Computed values

G₀W₀@r2SCAN (with r2SCAN's spin-orbit coupling added) run on monoclinic KTlO [No. 12] finished: calculated least direct gap by G0W0 with spin-orbit coupling = 3.00 eV, calculated excess of the least direct gap over the band gap by G0W0 with spin-orbit coupling = 0.62 eV